## gas-phase reaction ZrBr(OMe)3 → Zr(OMe)3 + Br
a collision-limit estimate on r2SCAN-D4//PBE0-D3(BJ) results
remark: not checked against measurements
upper-bound log10 k(p→∞) at 200 °C, with k in s⁻¹: -30.4
upper-bound log10 k(p→∞) at 300 °C, with k in s⁻¹: -22.0
upper-bound log10 k(p→∞) at 400 °C, with k in s⁻¹: -16.1

## clean Mo(110) surface, Mo(CO)6 adsorbed, 1.12 nm² cell, gas at 10 Pa
transition-state theory on r2SCAN+rVV10 results
remark: the adsorbed molecule has a nearly broken bond
log10 of the equilibrium fractional coverage by the intact molecule at 250 °C, ignoring reactions: 0.0

## reaction Ru(acac)2(CO)2(g) → Ru(s) + 3 C2H2(g) + 6 CO(g) + 4 H2(g), acac: acetylacetonate
RPBE//rev-vdW-DF2 results
remark: this method missed its lab check, putting depositions too far uphill
electronic energy of reaction: 13.46 eV
Gibbs reaction energy at 200 °C, all gases at 1 bar each: 3.44 eV
Gibbs reaction energy at 300 °C, all gases at 1 bar each: 1.68 eV
Gibbs reaction energy at 400 °C, all gases at 1 bar each: -0.09 eV

## 3C-SiC (space group F-43m) with 0.926% of the Si atoms replaced by Te (4.5×10²⁰ cm⁻³), periodic array of neutral dopants, at the undoped r2SCAN lattice, no spin-orbit coupling
TASK on r2SCAN geometries results
remark: the same calculation in HSE06 missed its lab check
calculated doped-minus-undoped band gap difference using the host-like band edges: -0.084 eV